Simulation summary

- a Si vacancy with added 2 H near the interface of HfO2/SiO2 on Si(001), 3.0 Å into the Si from interface 1, the upper (001) face of Si against SiO2: DFT-HSE06 (remark: one site in one model; one charge is only metastable; this method missed its lab check) (+2/+1) charge transition level above the Si VBM -0.19 eV, (+1/0) charge transition level above the Si VBM -0.05 eV, (-1/-2) charge transition level above the Si VBM 1.44 eV
- V_Si(H)_2 complex in the near-interface region of Si3N4 on Si(001), 1.2 Å into the Si from interface 1: TASK (remark: one site in one model; one charge is only metastable; includes a wider rearrangement of the stack; the same calculation in HSE06 missed its lab check) (+2/+1) charge transition level above the Si VBM -0.93 eV, (+2/0) charge transition level above the Si VBM -1.10 eV, (+1/0) charge transition level above the Si VBM -1.28 eV, (0/-1) charge transition level above the Si VBM 1.86 eV, (0/-2) charge transition level above the Si VBM 1.63 eV
- silicon vacancy close to the Si(001)/Si4O5N2 interface, 1.0 Å into the Si from interface 1, at a site bonded to 1 O + 3 Si: DFT-r2SCAN (remark: one site in one model; one charge is only metastable; a nearby site is lower; a lower state of another sort isn't counted; the same calculation in HSE06 missed its lab check) (0/-1) charge transition level above the Si VBM 1.06 eV
- interstitial hydrogen near the HfO2/Si(001) heterointerface, 0.1 Å into the amorphous HfO2 from interface 2, the lower (001) face of Si against HfO2, bonded to 1 O at charge +1, bonded to 1 H at charge -1: TASK (remark: one site in one model; a metastable level in HSE06; its rebonding leaves an atom further out short of a bond; the defect moves or rebonds away from this site; its depth differs with its charge; the same calculation in HSE06 missed its lab check) (0/-1) charge transition level above the Si VBM 0.14 eV
- silicon vacancy close to the Si(001)/Si2N2O interface, 2.3 Å into the Si from interface 1, at a site bonded to 4 Si: DFT-HSE06 (remark: one site in one model; one charge is only metastable; a nearby site is lower; a lower state of another sort isn't counted; not converged with the cell's size; this method missed its lab check) (-1/-2) charge transition level above the Si VBM 1.18 eV, distance of the (-1/-2) trap level below EC of Si -0.05 eV, (-1/-2) charge transition level above the VBM of amorphous Si2N2O 2.67 eV, EC − Et (-1/-2, a-Si2N2O) 2.33 eV
- near-interface V_O in a ZrO2/SiO2/Si(001) heterostructure, 2.3 Å into the amorphous SiO2 from interface 3, the second interface of SiO2 with ZrO2, at a site bonded to 2 Si: HISS (remark: one site in one model; one charge is only metastable; not converged with the cell's size; the same calculation in HSE06 missed its lab check) (+1/0) charge transition level above the Si VBM -0.73 eV
- interstitial hydrogen near the Al2O3/Si(001) heterointerface, 0.8 Å into the Si from interface 1, the upper (001) face of Si against Al2O3, bonded to 1 O at charge +1, bonded to 1 Si at charge -1: TASK (remark: one site in one model; one charge is only metastable; its rebonding leaves an atom further out short of a bond; its depth differs with its charge; the same calculation in HSE06 missed its lab check) (+1/-1) charge transition level above the Si VBM 1.11 eV
- N interstitial near the SiO2/Si(001) interface (model 2), 1.3 Å into the Si from interface 1, bonded to 3 Si at charge +1, bonded to 3 Si at charge -1: DFT-HSE06 (remark: one site in one model; a metastable level; includes a wider rearrangement of the stack; the defect moves or rebonds away from this site; this method missed its lab check) (+1/0) charge transition level above the Si VBM 0.84 eV, distance of the (+1/0) trap level below EC of Si 0.28 eV, (+1/0) charge transition level above the VBM of amorphous SiO2 4.61 eV, EC − Et (+1/0, a-SiO2) 2.87 eV, (0/-1) charge transition level above the Si VBM 0.81 eV, distance of the (0/-1) trap level below EC of Si 0.32 eV
- near-interface V_O in a Hf0.5Zr0.5O2/SiO2/Si(001) heterostructure, 1.7 Å into the amorphous Hf0.5Zr0.5O2 from interface 2, the first interface of SiO2 with Hf0.5Zr0.5O2, at a site bonded to 3 Hf: DFT-HSE06 (remark: one site in one model; not converged with the cell's size; a lower structure may be missing; this method missed its lab check) (+2/0) charge transition level above the Si VBM 0.68 eV, distance of the (+2/0) trap level below EC of Si 0.44 eV, (+2/0) charge transition level above the VBM of amorphous SiO2 4.16 eV, EC − Et (+2/0, a-SiO2) 3.32 eV, (+2/0) charge transition level above the VBM of amorphous Hf0.5Zr0.5O2 3.81 eV, EC − Et (+2/0, a-Hf0.5Zr0.5O2) 1.50 eV